DFT results

Crystal; Theory; Remark; Binding energy of the free neutral atom to the sheet (positive if bound) [eV]
an adatom of Zr on free-standing monolayer 2H-MoSe2; HSE06; "the same atoms are lower as another defect; not checked against measurements"; 2.01
isolated H adatom on an unsupported TiS₃ monolayer; r2SCAN+rVV10; "depends on the cell's size; a carrier spreads over the cell; the same atoms are lower as another defect; not checked against measurements"; 1.56
an adatom of Ge on free-standing monolayer 2H-MoTe2; HSE06; not checked against measurements; 0.98
an adatom of Y on free-standing monolayer 1T-PtSe2; HSE06; "depends on the cell's size; the same atoms are lower as another defect; not checked against measurements"; 4.57
isolated Cl adatom on an unsupported SnO monolayer; r2SCAN+rVV10; not checked against measurements; 2.10